First-principles data

PBEsol ΔSCF on r2SCAN+rVV10 geometries predicts that a surface O atom (bonded to H and Zr, and to W of the adsorbate; 0.5 Å above the adsorbate-free surface's top heavy atom) beside intact adsorbed WF6 on hydroxylated m-ZrO2(-111) slab with 4.5 bridge-bonded OH per nm² of surface (θ = 0.75 nm⁻²) (remark: its lab check passed, but had no case like this; a bond of the surface opens) has an O 1s BE (vs. E_vac of the adsorbate-free surface, one-point calibration to experiment) of 537.04 eV and an O 1s CLS relative to the substrate component of 2.21 eV.

HSE06 ΔSCF on r2SCAN+rVV10 geometries gives a surface O atom (bonded to 3 Hf, and to Si of the adsorbate; 1.4 Å below the adsorbate-free surface's top heavy atom) beside intact adsorbed SiH3(NEt2) on HfO2(-111) (monoclinic, hydroxylated, 2.3 terminal OH nm⁻² + 2.3 bridging OH nm⁻²) (θ = 0.76 nm⁻²) (remark: its lab check passed, but had no case like this) an O 1s BE (vs. E_vac of the adsorbate-free surface, one-point calibration to experiment) of 535.70 eV and an O 1s CLS relative to the substrate component of 0.50 eV.

PBEsol ΔSCF on r2SCAN+rVV10 geometries gives a surface O atom (bonded to H and Si, and to Fe of the adsorbate; level with the adsorbate-free surface's top heavy atom) beside the adsorbed product of the step O-Fe(C5H5)* + HCOOH → O-Fe(O2CH)* + CpH (earlier: FeCp2 binds at O-H and loses Cp as CpH) on OH-terminated α-cristobalite SiO2(101) bearing 4.9 single Si–OH groups per square nanometer (θ = 0.61 nm⁻²) (remark: its lab check passed, but had no case like this; the product may have lower forms; less sure, as electrons probably drifted into a level that the hole pulls down) an O 1s BE (vs. E_vac of the adsorbate-free surface, one-point calibration to experiment) of 539.41 eV and an O 1s CLS relative to the substrate component of 1.47 eV.